Calculated properties

[rVV10] FeCoTe4 [P2/m], sheet, 2 layers: cleavage energy = 0.68 J/m2
[rMS-RPBEl] A15 V₃Pd: density of states within about 0.4 eV of the Fermi level = 1.287 states/eV per atom
[r2SCAN+D3(BJ)+SOC] BaCaMg [C2/m], Na substituting for Ca, 1 in 12: density of states within about 0.4 eV of the Fermi level = 1.135 states/eV per atom
[r2SCAN meta-GGA] monoclinic Ta-Mo compound TaMo₁₀ (110) surface [C2/m, No. 12], t_film = 4.1 Å: surface energy = 3.17 J/m2
[DFT (PBEsol)] Ni₄ZnO₅ (nickel zinc oxide), (001)-oriented film, ≈7-Å-thick layer, film plane {110} in the underlying cubic frame (remark: not the ground state): work function = 4.56 eV
[DFT-LDA] orthorhombic Ba-Zn-Ga compound BaZnGa (010) surface [Pnma, No. 62], t_film = 9.7 Å (remark: doubtful: it includes the strain energy of another functional's geometry): surface energy = 0.71 J/m2
[DFT (PBEsol)] Pd-Cd compound PdCd, (110)-oriented film, thickness ~11 Å, Ag replacing the outermost Cd atoms: mean distance to the nearest neighbour = 2.752 Å, height between the outermost atoms = 8.471 Å, distance from a replaced site to the nearest atom of the rest of the film = 2.792 Å
[HSE06 hybrid DFT] tetragonal MgCd₂ZnS₄ (magnesium cadmium zinc sulfide) [P-42m, No. 111]: density = 3.943 g/cm³, mean distance to the nearest neighbour = 2.424 Å, lattice constant a = 5.710 Å, lattice constant c = 5.718 Å, mean distance from S to its 4 nearest neighbours = 2.476 Å